DFT results

[r²SCAN+U] Cu2Fe2Ge4O13 (P2_1/m): B_0 = 96 GPa
[r2SCAN] Sc2SiSe (I4_1/amd): B_0 = 82 GPa
[r2SCAN] TiMoN2 (R-3m): B_0 = 325 GPa
[r2SCAN] TlReO4 (I41/a): B_0 = 26 GPa; vs lab value: TlReO4 (phase not stated): bulk modulus 26 GPa
[r2SCAN] Nd2PdGe3 (Pmm2): B_0 = 89 GPa
[r2SCAN] Zr3Ni4As4 (Immm): B_0 = 160 GPa
[PBEsol] Sr4Se3 (R-3m): B_0 = 34 GPa
[r2SCAN] Mo2IrB2 (Pnnm): B_0 = 326 GPa
[r2SCAN] MoZn6 (C2/m): B_0 = 114 GPa
[r2SCAN] YInO3 (R-3): B_0 = 160 GPa
[r2SCAN] La3B2N4 (Immm): B_0 = 144 GPa
[r2SCAN] HfVF6 (Fm-3m): B_0 = 85 GPa